DFT results

formula; space group; theory; remark; net magnetization [μB/atom]
Ba₄O₃(O₂); #6; r2SCAN; -; 0.00
LiPtH; P-6m2; r2SCAN; -; 0.00
K₂Li₂SiSe₄; #21; r2SCAN; -; 0.00
Ca₃Pd₂Zn₄Ga₅; #71; r2SCAN; -; 0.00
Nd2Ti3O9; P-3c1; r2SCAN; 4f moments left out; 0.00
ZrSnTe; P4/nmm; rev-vdW-DF2; -; 0.00
thallium bismuth selenide (TlBiSe₂); #156; r2SCAN+rVV10; -; 0.00
SrPb2I6; P321; r2SCAN+rVV10; -; 0.00
LiBe₃AlS₅; #33; r2SCAN; -; 0.00
Tc₃Pt₄B₅; #187; r2SCAN; -; 0.00
Ruddlesden-Popper Ba2SnO4; I4/mmm; r2SCAN+rVV10; -; 0.00
Li₃TlTiSe₄; #160; r2SCAN; -; 0.00
ScAl₃O₃N₂; #186; r2SCAN; -; 0.00
LiBO2; R-3c; r2SCAN; -; 0.00
sodium hexafluoroarsenate (NaAsF₆); #146; r2SCAN; -; 0.00
Zr₇O₉F₁₀; #55; r2SCAN+rVV10; -; 0.00
Sr₃SnS; #62; r2SCAN+rVV10; -; 0.00
Mg₄NF₅; #65; r2SCAN+rVV10; -; 0.00
Pt₂InSb; #187; r2SCAN; -; 0.00
NaLi₄; #139; r2SCAN; -; 0.00
tellurium trioxide (TeO₃); #227; r2SCAN; -; 0.00
KCuZrSe3; Cmcm; r2SCAN; -; 0.00
NaZr₂NbN₄; #65; HSE06; -; 0.05
MnCu₂P₂; #115; r2SCAN; -; 0.68